Calculations on the etch step *WOCl2 + *Cl → WOCl3(g) (the W is an adatom, and takes Cl from the terrace) on W(110) with 3.5×10¹⁴ cm⁻² Cl adsorbed on the terrace (1.13 nm² cell) with transition-state theory on rev-vdW-DF2//r2SCAN+rVV10 (remark: not checked against measurements; a higher saddle may lie on the way; the products lie above the transition state) yield a decimal logarithm of the rate constant for surmounting the barrier (s⁻¹) at T = 25 °C of 3.1, a decimal logarithm of the rate constant for surmounting the barrier (s⁻¹) at T = 250 °C of 7.0 and a decimal logarithm of the rate constant for surmounting the barrier (s⁻¹) at T = 600 °C of 9.1.

Calculations on an isolated pair of neutral N and Ga atoms (lowest electronic state found, relative to the separate atoms) with scalar-relativistic PBE0 (remark: not checked against measurements) yield an interaction energy at a separation of 0.9 Å of 49.30 eV, an interaction energy at a separation of 1 Å of 29.40 eV, an interaction energy at a separation of 1.1 Å of 16.82 eV, an interaction energy at a separation of 1.2 Å of 8.968 eV, an interaction energy at a separation of 1.3 Å of 4.211 eV and an interaction energy at a separation of 1.4 Å of 1.464 eV.

With harmonic transition-state theory on r2SCAN+rVV10//rev-vdW-DF2, we obtain for SiFCH₃(a) → SiCH₃(a) + F(a) on the Si-terminated (101̄2) face of NbSi₂ (remark: the same calculation in rev-vdW-DF2 missed its lab check on barriers; the surface itself rearranges) a log10 of the forward rate coefficient in s⁻¹ at 200 °C of 8.5, a log10 of the forward rate coefficient in s⁻¹ at 300 °C of 9.2, a log10 of the forward rate coefficient in s⁻¹ at 400 °C of 9.7 and a log10 of the site-normalized backward rate constant in s⁻¹ at unit coverages, 300 °C of 5.1.

Calculations on wurtzite AlN doped with 16.7% B on the cation sites ((0001) film at -3% biaxial strain, one quasi-random Al40B8N48 cell) with r2SCAN+rVV10 yield a crystal density of 3.467 g/cc, an effective polar phonon frequency perpendicular to the c axis of 736 cm^-1 and an effective polar-mode frequency along the c-axis of 574 cm^-1.

With r2SCAN+rVV10, we obtain for a single Ta adatom on TiN(111), with a full layer of NH in the places of the next N (remark: the adatom is metastable, as it's lower once it enters or rearranges the surface; it has partly or wholly broken a bond of the surface; an idealized termination) a shortest interatomic distance to H at the equilibrium adsorption site (lowest in energy) of 1.83 Å, an adatom height at the lowest-energy site, relative to the outermost atom of the clean surface of 0.11 Å, a QTAIM (Bader) charge at the minimum-energy site of 2.21 e and a magnitude of the adatom's Hirshfeld magnetic moment (spin only) at the lowest-energy site of 0.00 Bohr magnetons.

Calculations on the Pt interstitial in Si-I (neutral) with PBEsol (partly with r2SCAN force constants) + T-matrix and Boltzmann transport (remark: the same calculation in r2SCAN missed its lab check; rough, as it's largely extrapolated to long waves; from a small supercell, whose images affect the defect strongly; rough, as an atom is too loosely held to be harmonic; rough, as it relaxed to another structure than r2SCAN's; that move may be an artifact of one k-point; rough, as its distortion may be an artifact of one k-point) yield a 300 K lattice thermal conductivity at a defect density of 1E21 cm-3 of 9.56 W m-1 K-1.

With transition-state theory with Eckart tunneling on ωB97M-V//ωB97X-D3(BJ), we obtain for gas-phase ligand exchange between Rh(CH₂CHCH₂)₃ and SiH₂I₂ to form Rh(CH₂CHCH₂)₂I and SiH₂ICH₂CHCH₂ (remark: not checked against measurements) a log₁₀ reaction probability per collision (100 °C, high-pressure limit) of -9.5, a log₁₀ reaction probability per collision (200 °C, high-pressure limit) of -8.9, a log₁₀ reaction probability per collision (300 °C, high-pressure limit) of -8.5 and a log₁₀ reaction probability per collision (400 °C, high-pressure limit) of -8.2.

Calculations on the reaction of TiBr₄ with H₂O₂ to form Ti(OOH)Br₃ and HBr in the gas phase with ωB97X-D3(BJ) yield an entropy of reaction at 298 K and 1 bar of 1.0 J/(mol K) and a ZPE contribution to the enthalpy of reaction of -9.2 kJ/mol.

Calculations on an adlayer of Me-amd on Ni-terminated δ-Ni2Si(100) (axes b < a < c) (1.57 nm² cell, Me-amd: N,N'-dimethylacetamidinate) with rev-vdW-DF2 (remark: not checked against measurements) yield a ΔEf per adsorbate at θ = 0.6 nm⁻² (ref. CH₄(g), NH₃(g), H₂(g)) of 2.86 eV, a ΔEf per adsorbate at θ = 1.3 nm⁻² (ref. CH₄(g), NH₃(g), H₂(g)) of 2.85 eV, a ΔEf per adsorbate at θ = 1.9 nm⁻² (ref. CH₄(g), NH₃(g), H₂(g)) of 2.86 eV, a ΔEf per adsorbate at θ = 2.5 nm⁻² (ref. CH₄(g), NH₃(g), H₂(g)) of 2.86 eV, a ΔEf per adsorbate at θ = 3.2 nm⁻² (ref. CH₄(g), NH₃(g), H₂(g)) of 2.96 eV and a ΔEf per adsorbate at θ = 3.8 nm⁻² (ref. CH₄(g), NH₃(g), H₂(g)) of 3.07 eV.

Calculations on aqueous [Y(OH)3(H2O)4] (capped octahedral, singlet) with B3LYP-D4/C-PCM with no outer waters yield a bond length r(O-H) at the H bearing the most positive charge of 0.970 Å, a vibrational ZPE of 340.9 kJ/mol and a CN_Y of 7.

With ωB97M(2) with measured sublimation enthalpies, we obtain for MoCl₅(g) + 5/6 (CH₃)₂NNH₂(g) → Mo(s) + 5/3 HCN(g) + 5 HCl(g) (remark: the same calculation in ωB97M-V missed its lab check) a reaction enthalpy at 298 K of 1.02 eV.

Calculations on an O atom (bonded to 3 Al at 1.78 to 1.93 Å; 3.0 Å from the defect's centre; 5.3 Å into the amorphous Al2O3 from the interface at the Ga face (0001) of Al0.25Ga0.75N) at an O vacancy (charge +1; spin moment 1 μB; 4.8 Å into the amorphous Al2O3 from the interface at the Ga face (0001) of Al0.25Ga0.75N) in a stack of Al₀.₂₅Ga₀.₇₅N(0001)–Al₂O₃ interface structure with HSE06 ΔSCF (remark: atoms' shifts narrowly missed their lab check; one small model of the interface; the glass has partly ordered; the mean of any spin-split line; atoms move off their sites) yield an O 1s chemical shift relative to the same atom in the absence of the defect of 0.24 eV.